Simulation summary

r²SCAN with half a core hole predicts that an O atom (of a hydroxyl; neighbours In at 2.19 Å (which has 6 O), In at 2.29 Å (6 O), In at 2.33 Å (6 O); H at 0.992 Å; 0.99 Å from the defect) at interstitial H (charge +1; as a hydroxyl; nearest metals In at 2.7 Å, In at 2.8 Å, In at 2.8 Å, In at 3.0 Å and In at 3.0 Å) in amorphous In-Ga mixed oxide with a molar In-to-Ga ratio of 3:1 (remark: such values missed their lab check; a learned potential made the glass; includes a lasting rearrangement of the glass) has a shift in the O K-edge absorption threshold with respect to the same atom without the defect of 1.15 eV and a ΔE<sub>centroid</sub> (O K-edge XAS, relative to the same atom without the defect) of 1.17 eV.
HSE06 gives F<sub>N</sub> in α-GaN (remark: the host's gap may be too narrow) a (+2/0) charge transition level above the VBM of 2.72 eV and a (+2/0) charge transition level below the CBM of 0.49 eV.